Computed values

* C54 TiGe2 (Fddd), (010) surface, 4.3 Å film: PBEsol specific surface energy 1.66 J/m2
* hexagonal MgZnSe2(10-10) slab (P6_3mc, no. 186), film 3.6 angstroms in thickness: PBE+D3(BJ) (remark: doubtful: it includes the strain energy of another functional's geometry) specific surface energy 0.53 J/m2
* monoclinic Li2TiO3(010) slab (C2/c, no. 15), film 12.8 angstroms in thickness: rigid-ion Morse (force field) specific surface energy 2.12 J/m2
* rhombohedral Al4C3 (R-3m), (11-20) surface, 8.4 Å film: PET-OMAD-S+D3(BJ) (machine-learned potential) specific surface energy 2.45 J/m2
* trigonal Cd2AsCl(11-20) slab (P3m1, no. 156), film 8.8 angstroms in thickness: PBE (remark: doubtful: it includes the strain energy of another functional's geometry) specific surface energy 0.11 J/m2
* tetragonal Cu4Zn(110) slab (I4/m, no. 87), film 12.3 angstroms in thickness: PBE specific surface energy 1.55 J/m2
* monoclinic Rb2Cs2Se3S3(010) slab (Cm, no. 8), film 15.9 angstroms in thickness: PET-MAD-S 1.6 (machine-learned potential) specific surface energy 0.24 J/m2
* cubic LiH(001) slab (Fm-3m, no. 225), film 16.1 angstroms in thickness: r²SCAN specific surface energy 0.38 J/m2
* hexagonal RbC8(10-10) slab (P6/mmm, no. 191), film 12.9 angstroms in thickness: LDA specific surface energy 3.09 J/m2
* rock-salt TlBr(001) slab, film 6.8 angstroms in thickness: SevenNet-l3i5 (machine-learned potential) specific surface energy 0.05 J/m2
* orthorhombic WSnS2Te2(110) slab (Imm2, no. 44), film 10.7 angstroms in thickness: PBEsol specific surface energy 0.24 J/m2
* γ-TiCu(100) slab (P4/nmm, no. 129), film 4.7 angstroms in thickness: PBEsol (remark: doubtful: it includes the strain energy of another functional's geometry) specific surface energy 2.26 J/m2
* monoclinic WMo2AlN4(010) slab (Cm, no. 8), film 4.6 angstroms in thickness: PET-OMAD-S (machine-learned potential) specific surface energy 1.46 J/m2
* orthorhombic TiW(010) slab (Cmmm, no. 65), film 13.7 angstroms in thickness: PBEsol (remark: doubtful: it includes the strain energy of another functional's geometry) specific surface energy 2.66 J/m2
* monoclinic Co2GeSi(001) slab (P2_1, no. 4), film 13.5 angstroms in thickness: SevenNet-l3i5 (machine-learned potential) specific surface energy 1.59 J/m2
* rhombohedral InGa4As5(11-20) slab (R3m, no. 160), film 4.1 angstroms in thickness: r²SCAN (remark: doubtful: it includes the strain energy of another functional's geometry) specific surface energy 0.52 J/m2